Calculated properties

Crystal	System	Method	Remark	Interatomic distance from the attacked Si center to the Br of the reacting molecule [Å]
amorphous SiO$_{2}$ containing one OH for every six silicon atoms (simulated as Si$_{36}$O$_{75}$H$_{6}$)	reaction Si-OH + HBr → Si-Br + H2O of one molecule with one Si-OH bond, at one 1.61 Å bond picked for a low transition state, with the attacked Si bonded to 4 O, and the leaving O to 1 H and 1 Si at an angle of 125° to the bond, in the product	r2SCAN+rVV10	the glass is a bond-switching model	2.17
amorphous Si:H at 10 at.% H concentration (cell composition H$_{12}$Si$_{108}$)	reaction Si-H + HBr → Si-Br + H2 of one molecule with one Si-H bond, at one 1.5 Å bond picked as typical, with the attacked Si bonded to H at 1.50, Si at 2.33, Si at 2.35 and Si at 2.48 Å, and the leaving H to 1 Si, in the product	r2SCAN+rVV10	a learned potential made the glass	2.27